| Compound | Symmetry | Method | Remark | Result |
|---|---|---|---|---|
| LaRuGe | I4/mmm, #139 | r2SCAN | metallic, and in good metals electrons carry most of the heat | Pugh's ratio B/G 1.73; longitudinal sound velocity 3.94 km/s; v_t 2.25 km/s; average elastic wave velocity v_m 2.50 km/s; Debye temperature (Θ_D) 264 K; κ_L,min 0.59 W m-1 K-1 |
| Rb4Ce3NpS8 | R-3m, #166 | r²SCAN+rVV10 | - | cell volume per atom 29.4 Å³/atom |
| MnAu8Ga2 | P-1, #2 | r2SCAN | - | free-carrier plasma frequency 5.66 eV; √⟨v_F²⟩ 9.12 ×10⁵ m/s; bulk resistivity × electron mean free path 14.8 ×10⁻¹⁶ Ω m²; minimum plasma frequency 5.41 eV; largest intraband plasma frequency 5.99 eV; ρλ product along the best axis 13.4 ×10⁻¹⁶ Ω m² |
| BaRh4As12 | Im-3, #204 | r2SCAN | - | Rh–As nearest-neighbor distance 2.49 Å; Ba–As nearest-neighbor distance 3.31 Å |
| BaTiP2S8 | P-3, #147 | r2SCAN | - | P–S nearest-neighbor distance 1.99 Å; Ti–S nearest-neighbor distance 2.44 Å; Ba–S nearest-neighbor distance 3.46 Å |
| CaRhAl | Pnma, #62 | r2SCAN | - | spectral position of the reflectivity minimum 700 nm; reflectance at the dip 56 % |
| Y2Ru3IrGe4 | P-4m2, #115 | r2SCAN | - | formation enthalpy -0.76 eV/atom |
| Fe3Rh2Pt | P4/mmm, #123 | r2SCAN | - | theoretical band gap 0.00 eV |
| AgGeNbO5 | C2/c, #15 | r2SCAN | - | ΔE(VB1–VB2) 0.06 eV |
| PdAuZn4 | C2/m, #12 | r2SCAN | - | spectral reflectance R(λ) at 450 nm 61 %; spectral reflectance R(λ) at 550 nm 73 %; spectral reflectance R(λ) at 633 nm 78 %; spectral reflectance R(λ) at 650 nm 79 % |
| Cr3GeN | Cmcm | r2SCAN | - | partial DOS of Cr 3d states at E_F per eV and Cr atom 0.79; partial DOS of Ge 4s states at E_F per eV and Ge atom 0.041; partial DOS of Ge 4p states at E_F per eV and Ge atom 0.33; partial DOS of N 2p states at E_F per eV and N atom 0.13 |
| Sr3Zn2Si3 | Cmcm, #63 | r2SCAN | - | n(Zn 3d) per atom summed over filled states 10; band center ε_3d − E_F of occupied Zn states -7.88 eV; n(Si 3p) per atom summed over filled states 3.9; band center ε_3p − E_F of occupied Si states -2.43 eV |
| NbV5W6 | Immm, #71 | r2SCAN | - | V–W nearest-neighbor distance 2.62 Å; Nb–W nearest-neighbor distance 2.71 Å |
| KBa2P5O15 | Pc, #7 | r2SCAN | - | pressure derivative of the band gap 71.1 meV/GPa; theoretical slope of E_g versus the natural logarithm of volume -2.97 eV; theoretical a_V (lowest direct gap) -3.25 eV; incompressibility K 41.8 GPa |
| ZnInGaSe3S | P1, #1 | HSE06 | - | theoretical band gap 2.41 eV |
| NbNiAuZn | P4mm, #99 | r2SCAN | - | Ni–Zn nearest-neighbor distance 2.47 Å; Nb–Ni nearest-neighbor distance 2.66 Å; Au–Zn nearest-neighbor distance 2.77 Å |